Computed values

r2SCAN meta-GGA gives Y2NiIn(110) surface (P4/mmm) (film thickness 4.8 Å) a surface energy of 0.9 J/m². PET-OMat-S (machine-learned potential) gives InGaAl3P5 (R3m) a bulk modulus of 76 GPa. MACE-MPA-0 (machine-learned potential) predicts that Ta2MnRu(110) surface (P4/mmm) (film thickness 6.5 Å) has a surface energy of 2.2 J/m². r2SCAN meta-GGA gives BaCo2F6(11-20) surface (P-31m) (film thickness 5.3 Å) an electron affinity of 3.6 eV. SG4 predicts that Cu(Ni) in Ni2In3 (P-3m1) (1/12 substitution) has a density of states within about 0.4 eV of the Fermi level of 0.334 states/eV per atom. SevenNet-0 (machine-learned potential) predicts that Ba2GaSnAs(100) surface (P2_1/m) (film thickness 15.0 Å) has a surface energy of 0.2 J/m². r2SCAN+D3(BJ) gives Ir substituting for Zr in ZrV2O7 (Pa-3) (1 in 4) a substitution energy of 9.5 eV. HSE06 hybrid DFT predicts that Ni3W (Pm-3m) has a density of states within about 0.4 eV of the Fermi level of 0.587 states/eV per atom, a spin polarisation near the Fermi level of 76.80 % and a largest spin moment on one atom of 0.763 μB. DFT (PBEsol) predicts that a (110) slab of platinum digermanide (PtGe2) (Pnnm) (film thickness 16.9 Å) has a surface energy of 1.0 J/m². HSE06 hybrid DFT gives Sn(In) in InAl5Sb6 (P3m1) (1/4 substitution) a calculated widest gap near the Fermi level of 0.830 eV and a calculated gap between filled and empty levels of 0.000 eV. BEEF-vdW predicts that CaGa2Al(001) surface (Pnma) (film thickness 16.7 Å) has a density of states within about 0.2 eV of the Fermi level of 0.288 states/eV per atom. WC predicts that Cu(Zn) in BeZn3Se4 (P-43m) (1/12 substitution) has a calculated widest gap near the Fermi level of 1.466 eV and a calculated gap between filled and empty levels of 0.000 eV.